Calculated properties

Within r2SCAN+U, Mg$_{24}$Ni$_{7}$CoO$_{32}$ (#221) is found to have a shear modulus of 129 GPa and a Young's modulus of 311 GPa.
Zr$_{3}$BeP$_{2}$ (#62) was studied in r2SCAN+rVV10, where its shear modulus equals 102 GPa and its Young's modulus equals 252 GPa.
Fe$_{2}$(CH$_{4}$N$_{2}$S)$_{2}$(NO)$_{4}$(S$_{2}$O$_{3}$) (#2) was studied in r2SCAN+rVV10, where its shear modulus equals 7 GPa and its Young's modulus equals 19 GPa.
Within r2SCAN meta-GGA, PrRh2Zn4 (I4/mmm) is found to have a shear modulus of 45 GPa and a Young's modulus of 121 GPa.
Within r2SCAN+D4, ZrTe$_{3}$ (#11) is found to have a shear modulus of 17 GPa and a Young's modulus of 43 GPa.
Within r2SCAN meta-GGA, La$_{3}$Al$_{4}$Si$_{6}$ (#164) is found to have a shear modulus of 43 GPa and a Young's modulus of 109 GPa.
Hf$_{3}$Tc$_{2}$Au (#123) was studied in r2SCAN meta-GGA, where its shear modulus equals 72 GPa and its Young's modulus equals 190 GPa.
Y11FeF36 (P1) was studied in r2SCAN meta-GGA, where its shear modulus equals 48 GPa and its Young's modulus equals 129 GPa.
Within r2SCAN meta-GGA, YHfN$_{2}$ (#141) is found to have a shear modulus of 161 GPa and a Young's modulus of 389 GPa.
calcium ferrite-type NaV$_{2}$O$_{4}$ was studied in r2SCAN+U, where its shear modulus equals 79 GPa and its Young's modulus equals 203 GPa.
Pt5S4 (P21/c) was studied in r2SCAN+rVV10, where its shear modulus equals 69 GPa and its Young's modulus equals 182 GPa.
Ba$_{2}$IrO$_{4}$ (#139) was studied in DFT (PBEsol), where its shear modulus equals 55 GPa and its Young's modulus equals 145 GPa.